DFT results

[RPBE + transition-state theory with r²SCAN vibrations] YSi (space group Cmcm), 0.2 at.% excess Si (remark: the same calculation in r2SCAN missed its lab check on diffusion in compounds; a lower path may exist): Arrhenius activation energy of the c-axis mass-transport diffusion coefficient of Y (not the tracer coefficient) at 300 °C = 1.91 eV, log₁₀(D_c / cm² s⁻¹) for net Y transport at 100 °C (non-tracer) = -31.3, log₁₀(D_c / cm² s⁻¹) for net Y transport at 300 °C (non-tracer) = -22.3, log₁₀(D_c / cm² s⁻¹) for net Y transport at 400 °C (non-tracer) = -19.8